1. TaW3C2 (P63/mmc, hexagonal): PBEsol formation energy 0.12 eV/atom